Calculated properties

MACE-MPA-0 (machine-learned potential) predicts that Pd6Ga (R-3) (remark: without LO-TO splitting) has a highest optical phonon frequency at Γ of 202 cm-1.

LDA predicts that trigonal BaSrAg2P2 (P-3m1, No. 164) (remark: without LO-TO splitting) has a highest optical phonon frequency at Γ of 267 cm-1.

MACE-MPA-0+D3(BJ) (machine-learned potential) predicts that SnHBr3 (P63) (remark: without LO-TO splitting) has a highest optical phonon frequency at Γ of 1938 cm-1.

PBEsol gives Fe5Sn4Si (P4/mmm) (remark: without LO-TO splitting) a highest optical phonon frequency at Γ of 361 cm-1.

r2SCAN+D3(BJ) predicts that monoclinic C10H6B2F4N4 (C2/m, No. 12) (4 GPa) (remark: without LO-TO splitting) has a highest optical phonon frequency at Γ of 3513 cm-1.

PET-MAD-S 1.6+D3(BJ) (machine-learned potential) predicts that monoclinic GeSbSe (C2/m, No. 12) (remark: without LO-TO splitting) has a highest optical phonon frequency at Γ of 289 cm-1.

HSE06 gives Sb2CuCS2 (P3m1) (remark: without LO-TO splitting) a highest optical phonon frequency at Γ of 374 cm-1.

PBEsol gives tetragonal V2RhPt (P4/mmm, No. 123) (remark: without LO-TO splitting) a highest optical phonon frequency at Γ of 309 cm-1.

PET-OMat-S+D3(BJ) (machine-learned potential) gives monoclinic C6H2Cl2O4 (P21/c, No. 14) (3 GPa) (remark: without LO-TO splitting) a highest optical phonon frequency at Γ of 2774 cm-1.

MACE-MPA-0 (machine-learned potential) predicts that trigonal Fe3RhPt2 (P3m1, No. 156) (remark: without LO-TO splitting) has a highest optical phonon frequency at Γ of 238 cm-1.

PET-OMat-S (machine-learned potential) gives tetragonal ScMnPd6 (P4/mmm, No. 123) (remark: without LO-TO splitting) a highest optical phonon frequency at Γ of 206 cm-1.

PET-OMat-S (machine-learned potential) predicts that rhombohedral Co2Cu4Al (R3m, No. 160) (remark: without LO-TO splitting) has a highest optical phonon frequency at Γ of 322 cm-1.

PET-OMAD-S (machine-learned potential) gives hexagonal HfTiAs (P-62m, No. 189) (remark: without LO-TO splitting) a highest optical phonon frequency at Γ of 322 cm-1.

PET-MAD-S 1.6 (machine-learned potential) predicts that hexagonal SrAgAl (P-62m, No. 189) (remark: without LO-TO splitting) has a highest optical phonon frequency at Γ of 234 cm-1.

PBEsol predicts that trigonal MgMnF6 (P312, No. 149) (remark: without LO-TO splitting) has a highest optical phonon frequency at Γ of 618 cm-1.

PET-OMat-S (machine-learned potential) gives Mo2IrCo5 (Amm2) (remark: without LO-TO splitting) a highest optical phonon frequency at Γ of 271 cm-1.

SevenNet-l3i5 (machine-learned potential) predicts that tetragonal Co2NbGe2 (P4/mbm, No. 127) (remark: without LO-TO splitting) has a highest optical phonon frequency at Γ of 295 cm-1.

MACE-MPA-0 (machine-learned potential) predicts that orthorhombic Au6Mn5 (Immm, No. 71) (remark: not the ground state; without LO-TO splitting) has a highest optical phonon frequency at Γ of 210 cm-1.

PBEsol gives Zn2Si2P3Sb (C2) (remark: without LO-TO splitting) a highest optical phonon frequency at Γ of 470 cm-1.

PET-OMAD-S+D3(BJ) (machine-learned potential) predicts that trigonal In5Ga3Te8 (P3m1, No. 156) (remark: without LO-TO splitting) has a highest optical phonon frequency at Γ of 277 cm-1.

MACE-MPA-0 (machine-learned potential) predicts that BaSrAl4Te4Se4 (C222) (remark: without LO-TO splitting) has a highest optical phonon frequency at Γ of 374 cm-1.

SevenNet-0 (machine-learned potential) gives hexagonal Hf4C2AsSe (P-6m2, No. 187) (remark: without LO-TO splitting) a highest optical phonon frequency at Γ of 431 cm-1.

PET-OMat-S (machine-learned potential) predicts that hexagonal FeCo6Ge (P-6m2, No. 187) (remark: without LO-TO splitting) has a highest optical phonon frequency at Γ of 279 cm-1.

PET-OMat-S (machine-learned potential) gives monoclinic Na2Li2IrO4 (C2/m, No. 12) (remark: without LO-TO splitting) a highest optical phonon frequency at Γ of 578 cm-1.